Calculations on the neutral point defect Ta_Co (site 1 of 2) in Co2 Ta1 [R-3m] (Co-rich chemical potentials, 24 atoms per supercell, biaxial ε_∥ = +1% in (111)) with PBEsol yield a formation enthalpy of 1.45 eV.